First-principles data

1. Ca2Ir2Zn (space group #71), spin polarisation off: r²SCAN V/N 20.4 A^3/atom
2. AlZn3 (space group #139): r2SCAN+rVV10 V/N 14.7 A^3/atom